compound, space group, method, 3p orbital population per S atom (occupied states), occupied S 3p band centre relative to the VBM [eV]
RbCu2VS4, "Ama2, No. 40", r2SCAN, 4.7, -3.24